Simulation summary

1. trigonal ordered In0.5Al0.5P0.5As0.5 (space group P3m1): GFN1-xTB (tight binding) average volume per atom 24 A^3/atom
2. hexagonal LaAu5 (space group P6/mmm), fixed PuAu5 cell: DFT (LDA) mean density of states in a window of roughly ±0.2 eV centred on EF 0.507 states/eV per atom
3. orthorhombic Ru4NiCu3Al8 (space group Amm2): optPBE-vdW ΔEf -0.5 eV atom⁻¹
4. hexagonal ZrCu2Ga (space group P63/mmc): DFT (PBEsol) mean density of states in a window of roughly ±0.2 eV centred on EF 0.438 states/eV per atom
5. trigonal Co3CuIn2 (space group P3m1): DFT (PBEsol) volumetric mass density 9.141 g/cm³, average nearest-neighbor distance 2.519 angstrom, cell length a 2.834 angstrom, lattice constant c 12.28 angstrom, mean distance between the cobalt site and the 12 closest atoms 2.697 angstrom
6. monoclinic Fe4PtCo3 (space group C2/m): SevenNet-0 (machine-learned potential) ΔEf -0.1 eV atom⁻¹
7. ZrSn (space group Cmcm): TM (remark: doubtful: it includes the strain energy of another functional's geometry) ΔEf -0.6 eV atom⁻¹
8. tetragonal Fe7Ga (space group I4/mmm): DFT (r2SCAN) polycrystalline transverse sound velocity 2.693 km s⁻¹, Debye temperature derived from elastic moduli 394.7 K